DFT (LDA) run on Hg3Zn2Te5 in I-4m2, +1.2% uniaxial strain along [001] finished: calculated band gap = 0.0 eV
AM05 run on PbSnS3 in C2/m, No. 12 finished: formation energy = -0.3 eV per atom
mBEEF run on MoTa2NbC4 in P4/mmm finished: formation energy = -0.4 eV per atom
DFT (LDA) run on Sr6As3ICl2 in C2/m, No. 12 (remark: doubtful: it includes the strain energy of another functional's geometry) finished: energy of mixing from Sr2AsCl and Sr2AsI in the R-3m structure = 17.71 meV/atom
PET-MAD-S 1.6 (machine-learned potential) run on In2Ga3As4P in I-4m2, No. 119 finished: lowest optical phonon at the zone centre (negative if imaginary) = 52.77 cm⁻¹, mean lattice thermal conductivity at 300 K = 20.40 W/(m K), lattice thermal conductivity across the c axis at 300 K = 23.75 W/(m K), mean lattice thermal conductivity at 300 K with a single isotope of each element = 20.60 W/(m K)
DFT-HSE06 run on WMoSiGe3 in Cm, No. 8, -0.5% axial strain in the [100] direction finished: density of states within about 0.2 eV of the Fermi level = 0.069 states/eV per atom, energy relative to the unstrained cell = 0.496 meV/atom, uniaxial stress, positive in tension = -2.181 GPa
DFT (LDA) run on ZrNi2Sn in P63/mmc, No. 194 finished: formation energy = -0.6 eV per atom
DFT-r2SCAN run on BaPbLu4O8 in Amm2, No. 38, +3% biaxial strain in (001), no Poisson relaxation finished: calculated band gap = 3.3 eV
PBEsol+U run on MnZnP2O7 in C2 finished: magnetic moment = 0.5 μB per atom
DFT-PBEsol run on CSi9 in R3m, No. 160 finished: formation energy = 0.2 eV per atom
PET-MAD-S 1.6 (machine-learned potential) run on Si7C in Pmm2, No. 25, +2.4% axial strain in the [010] direction finished: energy relative to the unstrained cell = 5.259 meV/atom, uniaxial stress, positive in tension = 4.160 GPa
rVV10 run on IO2F in Cc, No. 9, +1% isotropic strain within the (010) plane finished: lowest optical phonon at the zone centre (negative if imaginary) = 83.72 cm⁻¹